Simulation summary

[DFT-PBEsol] TaVMg2N4 (space group P2/m): calculated band gap = 0.0 eV